formula & space group & system & method & remark & result \\
\hline
SrRh4P3 & P4/mmm & [110]–[001] shear strain: +2.4% & PBEsol & - & average DOS within approximately ±0.2 eV of the Fermi level 0.347 states/eV per atom; strain-induced change in total energy 1.442 meV per atom; tangential stress 1.205 GPa \\
ScNi4Li & F-43m & at the lattice parameters of ScNi4Cu & PBEsol & - & average DOS within approximately ±0.2 eV of the Fermi level 0.875 states/eV per atom \\
Sr2Pd4As3Pb & P-4m2 & -0.75% biaxial strain in the (110) plane & r2SCAN & - & average DOS within approximately ±0.2 eV of the Fermi level 0.534 states/eV per atom; average in-plane stress (tensile positive) -0.821 GPa \\
Sc2OS2 & P4/nmm & under biaxial strain of +2.4% in the (001) plane & TM & - & average DOS within approximately ±0.2 eV of the Fermi level 0.169 states/eV per atom; strain-induced change in total energy 12.19 meV per atom; average in-plane stress (tensile positive) 4.801 GPa \\
Ti2Ag5 & R-3m & under 6 GPa pressure & PBEsol & - & average DOS within approximately ±0.2 eV of the Fermi level 0.574 states/eV per atom \\
TiPt6Sn & P4/mmm & - & vdW-DF & - & average DOS within approximately ±0.2 eV of the Fermi level 0.359 states/eV per atom \\
IrCo4Al5 & P4/mmm & - & LDA & - & average DOS within approximately ±0.2 eV of the Fermi level 0.435 states/eV per atom \\
YFeO3 & R-3c & - & BEEF-vdW & - & average DOS within approximately ±0.2 eV of the Fermi level 0.660 states/eV per atom; spin polarization near the Fermi level -52.78 %; largest local spin magnetic moment μ_spin 3.157 Bohr magnetons \\
Zr4FePdP2 & Pm & - & LDA & - & average DOS within approximately ±0.2 eV of the Fermi level 0.881 states/eV per atom \\
Ag3BiSe4 & I-42m & - & r2SCAN & - & average DOS within approximately ±0.2 eV of the Fermi level 0.514 states/eV per atom; relative energy E_rel (reference: Pc structure) -29.79 meV per atom \\
YbAs (ytterbium arsenide) & Fm-3m & - & PBEsol & doubtful & average DOS within approximately ±0.2 eV of the Fermi level 0.114 states/eV per atom \\
Mg2Co2Ga3 & C2/m & +2% biaxial (001) strain at constant perpendicular cell length & r2SCAN & - & average DOS within approximately ±0.2 eV of the Fermi level 0.567 states/eV per atom; strain-induced change in total energy 6.200 meV per atom; average in-plane stress (tensile positive) 3.417 GPa \\
IrAl2 & Fm-3m & - & LDA & - & average DOS within approximately ±0.2 eV of the Fermi level 0.408 states/eV per atom; mean Fermi speed 8.626 10⁵ m/s \\
MnPt2Ni3 & Pmmm & - & r2SCAN & - & average DOS within approximately ±0.2 eV of the Fermi level 0.785 states/eV per atom; spin polarization near the Fermi level -45.35 %; largest local spin magnetic moment μ_spin 3.661 Bohr magnetons \\
Sr2Zn4GeSi3 & P-4m2 & - & rSCAN & - & average DOS within approximately ±0.2 eV of the Fermi level 0.189 states/eV per atom \\
HfNiCuAl & P-3m1 & - & HSE06 & - & average DOS within approximately ±0.2 eV of the Fermi level 0.357 states/eV per atom \\